the gas-phase dissociation MoF3 → MoF2 + F
functional: ωB97M-V//ωB97X-D3(BJ)
remark: not checked against measurements
bond dissociation energy at 0 K: 5.45 eV

amorphous InGaZnO4 quenched at 270 K/ps, O atom (bonded to 2 In, 1 Ga and 1 Zn at 1.99 to 2.20 Å), defect-free, quenched sample 8
functional: HSE06 on r2SCAN geometries
remark: such values missed their lab check; a learned potential made the glass
quadrupole coupling C_Q of ¹⁷O: -2.69 MHz

gas-phase reaction BH2(SMe) → BH + MeSH
functional: r2SCAN-D4//PBE0-D3(BJ)
remark: not checked against measurements; the program warned about an electronic state
reaction enthalpy at 298 K: 479.6 kJ/mol

SnO⁻(g) → Sn⁻(g) + O(g)
functional: ωB97M-V//ωB97X-D3(BJ)
remark: not checked against measurements
dissociation energy at 0 K: 4.78 eV

gaseous TaCl4(OCH2CF3)⁻, doublet, anion of: tetrachloro(2,2,2-trifluoroethoxo)tantalum
functional: ωB97X-D3(BJ)
largest Cl-Ta-O angle: 124 degrees

corundum (Al2O3), C at the Al position (CAl), neutral, 1 unpaired electron, C relaxed off the site, 1e20 defects/cm³
functional: HSE06 (partly with r2SCAN force constants) + T-matrix and Boltzmann transport
remark: the same calculation in r2SCAN missed its lab check; leaves out scattering by the defect's spin or reorientation
mean phonon-defect scattering rate (2 THz): 0.57 ns⁻¹
mean phonon-defect scattering rate (3 THz): 2.9 ns⁻¹
mean phonon-defect scattering rate (4 THz): 11 ns⁻¹
mean phonon-defect scattering rate (6 THz): 95 ns⁻¹
mean phonon-defect scattering rate (8 THz): 140 ns⁻¹
mean phonon-defect scattering rate (12 THz): 180 ns⁻¹

surface reaction Sc(CH3CH(CH2)CH3)Br2(ads) → ScBr2(ads) + CH3CH(CH2)CH3(ads) on Al3Sc(111) with mixed Al/Sc termination
functional: optB88-vdW//rev-vdW-DF2
remark: this method puts whole depositions too far uphill
reaction energy (each species adsorbed separately): 0.23 eV

Zn and Nb co-doped wurtzite GaN (33.3% and 16.7% of cation sites, respectively), stress-free, one quasi-random Ga24Zn16Nb8N48 cell, single domain
functional: r2SCAN meta-GGA
remark: not checked against measurements
elastic constant C11: 276 GPa
elastic constant C12: 126 GPa
elastic constant C13: 100 GPa
elastic constant C33: 251 GPa
elastic constant C44: 68 GPa

clean cubic TaN(100) in a distorted geometry, surface Ta atom (bonded to 5 N, and to Si of the adsorbate; 0.6 Å below the adsorbate-free surface's top heavy atom) beside reacted SiMe3Cl (split into C3H9Si (on Ta) and Cl (on Ta)), coverage 0.65 per nm²
functional: r2SCAN ΔSCF on r2SCAN+rVV10 geometries
remark: its lab check passed, but had no case like this; the thin slab distorts; the surface is metastable, as it has a lower form; the slab is probably too thin, so it may be 0.4 eV off; other products may be lower
core-level Ta 4f7/2 binding-energy shift (relative to the substrate's own line): -0.33 eV
initial-state part of the Ta 4f7/2 shift (relative to the substrate's own line): -0.45 eV
final-state (screening) part of the Ta 4f7/2 shift (relative to the substrate's own line): 0.12 eV

the gas-phase dissociative ionization e⁻ + IrFCl3 → IrFCl2 + Cl⁺ + 2 e⁻
functional: r2SCAN-D4//ωB97X-D3(BJ)
remark: not checked against measurements
thermochemical threshold energy at 0 K: 15.87 eV

zinc-blende InP [F-43m], vacancy of In next to a vacancy of P, charge +1, spin 1/2, about Cs symmetry, nucleus: In with 4 P at 2.52 to 2.62 Å, 6.36 Å from the atom with the most spin, mean of 2 alike
functional: PBEsol on HSE06 geometries
net spin on the atom (in its Voronoi cell): 0.010 electrons

the gas-phase reaction AlH2(nPr) → AlH2 + nPr
functional: PBE0-D3(BJ)
Al-C distance to the leaving ligand in the reactant: 1.959 Å
total Wiberg-Mayer bond order to the leaving ligand: 0.84
relaxed force constant of the bond that breaks: 220 N/m
Bader charge on the leaving ligand in the reactant: -0.74 e
electronic dissociation energy to unrelaxed fragments: 359 kJ/mol

amorphous Si3N4 with 4.3 NH2 and 4.3 NH per nm², reaction Mo(CO)6 → Mo(CO)5* + CO at a full inhibitor layer of hexafluoroacetylacetone (enol) (bound by Hhfac + NH2* → C5HO2F6* + NH3; 1.7 per nm²), less one molecule per cell,, 1.16 nm² cell
functional: ωB97M-V//r2SCAN+rVV10
remark: not checked against measurements; its edge-sharing tetrahedra may be unusually reactive; one patch of a glass that a learned potential made; the slab has a lower form
transition-state energy (relative to the separated reactants): 0.79 eV
activation barrier (from the adsorbed state): 1.58 eV
shift of the transition-state energy by the inhibitor (inhibited less uninhibited surface, each at its best site): 0.22 eV
reaction energy (from the separated reactants to the adsorbed products): 0.02 eV
reaction energy (from the separated reactants to the separated products): 0.17 eV

CC(O)CC(CF3)O adsorbed on Al-terminated θ-CuAl2(001)
functional: rev-vdW-DF2
remark: this method missed its lab check; the surface itself rearranges
formation energy (against CH4(g), H2O(g), HF(g) and H2(g)): 7.30 eV

SiI3OCH3 adspecies on the Si termination of TaSi2(10-12)
functional: optB88-vdW//rev-vdW-DF2
remark: the same calculation in rev-vdW-DF2 missed its lab check on binding energies
harmonic free energy of adsorption at 10 Pa (200 °C): 0.65 eV
harmonic free energy of adsorption at 10 Pa (300 °C): 0.94 eV
harmonic free energy of adsorption at 10 Pa (400 °C): 1.22 eV

CH3-functionalized a-SiO2 with 4.1 Si-CH3 sites per nm², surface Si atom (bonded to 3 O, and to F of the adsorbate; 1.3 Å below the adsorbate-free surface's top heavy atom) beside reacted ClF3 (split into ClF (with no bond to the surface), CH3F (with CH3 from the slab, with no bond to the surface) and F (on Si)), coverage 0.69 per nm²
functional: r2SCAN+rVV10
remark: one small patch, and a learned potential made the glass; other products may be lower
shortest bond length Si-O: 1.62 Å
longest bond length Si-O: 1.63 Å
bond length Si-F (to the adsorbate): 1.58 Å

Al3Nb [I4/mmm], randomly placed Al atoms on Nb sites, D022 structure, 6.2 per 100 lattice sites, or 25% of the Nb sites
functional: DFT (PBEsol)
root-mean-square displacement of the atoms from their lattice sites: 0.07 Å
largest principal strain against the perfect crystal at equal volume (in any cell, uncertain by up to 2 points): 2.1 %

perovskite (SrTiO3)_4 containing 1 substitutional Cd at Sr positions, stress-free, space group Cm, pseudocubic axes a ≤ b ≤ c
functional: r2SCAN+rVV10
remark: not checked against measurements; functionals disagree on how polar it is; omits the quantum motion that keeps real SrTiO3 non-polar; includes local shifts around the defects
mean polar displacement of Ti along a: 0.000 Å
mean polar displacement of Ti along b: 0.043 Å
mean polar displacement of Ti along c: 0.051 Å

AlCl3 on the clean rutile TiO2(110) surface, coverage 0.87 per nm², intact
functional: r2SCAN+rVV10
remark: not checked against measurements; depends on the slab's thickness; counts from the monomer, though the vapour can be largely dimers
adsorption energy (negative if bound): -2.61 eV

H-terminated Si(001)-(2×1) stepped surface whose SB step edges are rebonded, reaction GeH2(g) + H* → GeH3* (insertion in a surface bond) at a surface Si atom that is rebonded to a step, 4.73 nm² cell
functional: transition-state theory on RPBE//r2SCAN+rVV10
remark: not checked against measurements
log10 of the rate of crossing the barrier in s⁻¹ (from the gas at 1 Torr, per free site, 600 °C): 3.5
log10 of the rate of crossing the barrier in s⁻¹ (from the gas at 1 Torr, per free site, 800 °C): 3.4
log10 of the rate of crossing the barrier in s⁻¹ (from the gas at 1 Torr, per free site, 1000 °C): 3.3
log10 of the rate constant of crossing the barrier in s⁻¹ (from the adsorbed state, 400 °C): 12.2
log10 of the rate constant of crossing the barrier in s⁻¹ (from the adsorbed state, 600 °C): 12.3
log10 of the rate constant of crossing the barrier in s⁻¹ (from the adsorbed state, 800 °C): 12.4

sublimation 1/2 Zr2(thd)2(OiPr)6(s) → ZrC20H40O5(g), molecular crystal, space group P-1, 1 formula unit per primitive cell, an ordered model of a disordered crystal
functional: rev-vdW-DF2
remark: this method missed its lab check on differences between like compounds
change in zero-point energy on sublimation: -5.5 kJ/mol

interstitial molecular O2 in amorphous In-Ga-Zn-O with In:Ga:Zn of 3:1:1, at a site beside a void where it rests at charge 0 as a triplet O2 molecule, with O bonded to no metal, and O bonded to no metal
functional: HSE06 hybrid DFT
remark: a learned potential made the glass; not checked against measurements, and a related check on crystals missed; one site in one model
transition level below conduction band (0/-2): 0.00 eV
transition level below conduction band (0/-1): 0.03 eV
transition level below conduction band (-1/-2): -0.03 eV

indium gallium oxide (amorphous, 1 In per 1 Ga), O atom (bonded to 3 In; 3.11 Å from the defect) at an O vacancy holding two H (charge 0; as two H on metals; the missing O was bonded to 2 In and 1 Ga; nearest metals Ga at 1.9 Å, In at 2.1 Å, In at 2.2 Å, Ga at 3.6 Å and In at 3.7 Å)
functional: HSE06 on r2SCAN geometries
remark: such values missed their lab check; a learned potential made the glass
quadrupole coupling C_Q of ¹⁷O: 6.21 MHz

TS1 for Si–O cleavage by H2SO4 in the SiO2 cluster model Si(OSiH3)3-OH in aqueous solution, 3 further explicit waters, etchant at 1 mol/L, its parts already together, associative path; at this point: Si-O forms and H transfer
functional: ωB97M-V/SMD//B3LYP-D4
Si-O Wiberg bond order (bond to the leaving group): 0.49
intrinsic atomic orbital charge on the central Si: 1.90 e
intrinsic atomic orbital charge on the leaving O: -0.72 e
Si-O Wiberg bond order (forming bond): 0.26

reaction Mo(CH2CHCH2)Cp(CO)2* → Mo(cyclo[CCHCHCHCH])(CH2CHCH2)(CO)2* + H* on Mo(110) precovered with 1.1 (Cp) per nm², 1.75 nm² cell
functional: harmonic transition-state theory on r2SCAN+rVV10//rev-vdW-DF2
remark: the same calculation in rev-vdW-DF2 missed its lab check on clean surfaces' barriers; may be too fast, as any rise to the separated fragments isn't counted
log10 of the reaction probability per collision from the gas (300 °C, if the layer doesn't block it): 0.0

pre-reaction adduct of Mo(CO)5 and Si(OH)2(OSiH3)2 on the gas-phase pathway to MoH(OSi(OH)(OSiH3)2)(CO)5, singlet; second reactant: a molecular model of a geminal silanol; surface modeled: silica
functional: ωB97X-D3(BJ)
H-O distance (bond that the reaction breaks): 0.96 Å
H-O Mayer bond order (bond that the reaction breaks): 0.91
Mo-H distance (bond that the reaction forms): 2.90 Å
Mo-H Mayer bond order (bond that the reaction forms): 0.00
Mo-O distance (bond that the reaction forms): 2.33 Å
Mo-O Mayer bond order (bond that the reaction forms): 0.17

Co substituting for Si at the asymmetric 61.9° grain boundary (1 -5 5)/(-7 -1 1) (Σ17) in fluorite CoSi2, lowest arrangement found, 1.98 antisite atoms per nm²
functional: LAK + Landauer transport
remark: the same calculation in r2SCAN missed its lab check on pure metals' clean boundaries; includes any change in the boundary's own structure; may depend on the cell's size; without spin, though a magnetic state lies lower; may not be converged
specific resistance added to the clean boundary's: 0.060 fΩ m²

O in place of one Rh atom 0.5 Å below the Si-terminated MnP-type RhSi(011) surface, axes b < a < c, O relaxes off the site
functional: rev-vdW-DF2
height of O above the clean surface's top atoms: 0.96 Å
displacement of O from the lattice site: 1.65 Å
distance from O to the nearest Si: 1.72 Å
Bader charge of O: -1.55 e
largest displacement of a host atom: 1.04 Å

amorphous HfO2 surface bearing 6.7 OH groups per nm², HfI4 adsorbed on a full inhibitor layer of aniline (bound by aniline + OH* → C6H6N* + H2O; 4.2 per nm²), less one molecule per cell,, 1.19 nm² cell
functional: transition-state theory on optB88-vdW//r2SCAN+rVV10
remark: not checked against measurements; one patch of a glass that a learned potential made; with estimated vibrations
Arrhenius activation energy of molecular desorption (250 °C): 0.76 eV
log10 of the rate constant of molecular desorption in s⁻¹ (150 °C): 8.7
log10 of the rate constant of molecular desorption in s⁻¹ (250 °C): 10.5
log10 of the rate constant of molecular desorption in s⁻¹ (350 °C): 11.6

Ge(001)-(2×1) with all other surface sites capped by H, reaction SiH2* → Si* + H2(g) (elimination from an adsorbed fragment; the group's H leaves with one of its own H atoms) bridging neighbouring atoms of two dimers in one row (Ge and Ge), 2.56 nm² cell
functional: r2SCAN+rVV10
remark: not checked against measurements
activation barrier: 1.96 eV
reverse barrier (from the adsorbed products): 0.72 eV

the reaction Rh(cod)(Cp)* → Rh(Cp)* + cod* on Rh(211), cod: 1,5-cyclooctadiene
functional: optB88-vdW//rev-vdW-DF2
remark: the same calculation in rev-vdW-DF2 missed its lab check; DFT didn't follow the whole path
activation barrier from the adsorbed reactant: 0.37 eV
energy of the transition state relative to the gas-phase reactant: -2.70 eV

H at an interstitial site of the Σ9(221)[1-10] STGB in NiAl with the CsCl structure, 1.35 solute atoms per nm²
functional: r2SCAN + Landauer transport
remark: this method missed its lab check on pure metals' clean boundaries; a lower structure may exist; may not be converged
specific resistance added to the clean boundary's: -0.010 fΩ m²
specific resistance: 1.11 fΩ m²
mean electron reflection probability: 54.0 %
Landauer conductance per area: 0.4872 ×10¹⁵ S/m²